| formula | symmetry | case | theory | remark | result |
|---|---|---|---|---|---|
| c-boron nitride | - | tin substitutional on boron, charge +1, no free-carrier scattering | PBEsol (partly with r2SCAN force constants) + T-matrix and Boltzmann transport | the same calculation in r2SCAN missed its lab check on dopants that give free carriers; the defect's scattering is probably a little low; from a small supercell, whose images affect the defect strongly | threshold defect concentration (lowering the lattice thermal conductivity at 300 K by 10%) 2.5e+18 cm⁻³; threshold defect concentration (lowering the lattice thermal conductivity at 300 K by 50%) 4.8e+19 cm⁻³ |
| L12 TiIr3 | Pm-3m | - | PBEsol + Boltzmann transport | the same calculation in r2SCAN missed its lab check | phonon-limited resistivity at 295 K 11.3 μΩ cm; phonon-limited resistivity at 373 K 14.4 μΩ cm; phonon-limited resistivity at 673 K 26.2 μΩ cm |
| hydrogenated amorphous silicon carbide (SiC:H) with 42% H (modelled as Si40C44H60) | - | reaction Si-Si + HF → Si-F + H-Si of one molecule with one Si-Si bond, at one 2.49 Å bond picked for a low product, with the attacked Si bonded to 1 H, 2 C and 1 Si, and the leaving Si to 3 C and 1 Si at angles of 98°, 107° and 135° to the bond, before the molecule comes | r2SCAN+rVV10 | the glass is a bond-switching model | Bader charge of the attacked Si 2.13 e; Bader charge of the leaving Si 1.84 e |
| gaseous WCl2(NH2) | - | name: amidodichlorotungsten | CCSD(T)//ωB97X-D3(BJ) | not checked against measurements; a ground state's spin is unsure | adiabatic ionization energy 7.69 eV; adiabatic electron affinity 1.13 eV; anion vertical detachment energy 1.14 eV |
| interstitial H in amorphous In-Ga oxide (In:Ga = 1:2) | - | mean over sites, Fermi level at the conduction band minimum, against ½H2 | DD-PBE0 | a learned potential made the glass; not checked against measurements | formation energy (charge +1) -0.08 eV; formation energy (charge -1, counting only the hydride at -1) 0.54 eV |
| Pt2Al3 | P-3m1 | - | rev-vdW-DF2 | - | highest phonon frequency, without LO-TO splitting 386 cm-1; zero-point energy 0.037 eV/atom; vibrational entropy at 298 K per mole of formula units 152.1 J/(mol K) |
| gaseous PO | - | name: phosphorus monoxide | B2GP-PLYP-D3(BJ)//ωB97X-D3(BJ) | not checked against measurements | vertical ionization energy 8.41 eV; adiabatic ionization energy 8.38 eV; vertical electron affinity 0.93 eV; adiabatic electron affinity 1.06 eV; anion vertical detachment energy 1.12 eV |
| a-Al2O3 (7.2 OH/nm²) | - | reaction O-H* + WCl5 → O-WCl4* + HCl at a full inhibitor layer of acetylacetone (enol) (bound by Hacac + OH* → C5H7O2* + H2O; 3.6 per nm²), less one molecule per cell,, 1.11 nm² cell, gas at 10 Pa | transition-state theory on optB88-vdW//r2SCAN+rVV10 | not checked against measurements; a product has no bond to the surface, and might desorb; a surface atom is drawn up, over an unknown barrier; from a constrained structure, not a true saddle; one patch of a glass that a learned potential made; the slab has a lower form; the top may be a constrained point on the way into the layer; with estimated vibrations | log10 of the net rate per site in s⁻¹, ignoring competing reactions (250 °C) 3.7; log10 of the net rate per site in s⁻¹, ignoring competing reactions (400 °C) 2.8; log10 of the net rate per site in s⁻¹, ignoring competing reactions (550 °C) 2.1 |